{"compound": "AlSr3", "space_group": "Cmcm", "method": "r²SCAN", "net spin moment [μB/atom]": 0.06}
{"compound": "Al2MgSi6O16", "space_group": "P1", "method": "r²SCAN", "atomic volume [Å3/atom]": 13.8}
{"compound": "Ga5Ir6Zr", "space_group": "Cmmm", "method": "r²SCAN", "R at λ = 450 nm [%]": 46, "R at λ = 550 nm [%]": 48, "R at λ = 633 nm [%]": 51, "R at λ = 650 nm [%]": 52}
{"compound": "RbSmTe2", "space_group": "R-3m", "method": "r2SCAN+rVV10", "remark": "4f levels left out", "linear pressure coefficient of Eg [meV/GPa]": -81.4, "calculated bandgap volume deformation potential αV [eV]": 2.51, "calculated rate of change of the minimum vertical gap with the natural logarithm of volume [eV]": 2.28, "bulk modulus B [GPa]": 30.9}